With r²SCAN+U, we obtain for the (100) surface of laihunite (Fe3Si2O8) (O-terminated, with FeSiO2 beneath) a site-projected magnetic moment of the outermost Fe atoms of 3.87 μ_B.
With r2SCAN, we obtain for the (010) surface of monoclinic Cr2MnAg2Se6 [No. 12] (CrSe2-terminated, with Ag beneath) a site-projected magnetic moment of the outermost Cr atoms of 2.98 μ_B and a site-projected magnetic moment of the outermost Mn atoms of 3.48 μ_B.
Calculations on the (013) surface of orthorhombic NiCoSi [No. 62] (NiCoSi-terminated, with NiCoSi beneath) with r2SCAN yield a site-projected magnetic moment of the outermost Co atoms of 1.69 μ_B.
With r²SCAN+U, we obtain for the (10-14) surface of rhombohedral Mn3ZnO7 [No. 148] (O-terminated, with O and Mn beneath) a site-projected magnetic moment of the outermost Mn atoms of 2.50 μ_B.
Calculations on the (10-10) surface of PrVGe3 [P63/mmc] (ending in Ge over Pr) with r2SCAN (remark: 4f moments left out) yield a site-projected magnetic moment of the outermost V atoms of 1.19 μ_B.
With r2SCAN, we obtain for the (103) surface of tetragonal Ni5Co [No. 123] (Ni5Co-terminated, with Ni5Co beneath) a site-projected magnetic moment of the outermost Ni atoms of 0.84 μ_B and a site-projected magnetic moment of the outermost Co atoms of 2.03 μ_B.
With r2SCAN, we obtain for the (311) surface of C15 Rh2Gd (terminated by a half layer of Rh, with Gd beneath) a site-projected magnetic moment of the outermost Gd atoms of 7.13 μ_B.
With r2SCAN, we obtain for the (0001) surface of Gd5Fe2B6 [R-3m] (ending in half a plane of Gd over 2 Gd) a site-projected magnetic moment of the outermost Gd atoms of 7.42 μ_B.